{"formula": "TiSi4C5", "sg": "R3m", "xc": "HISS", "calculated smallest direct gap [eV]": 2.671}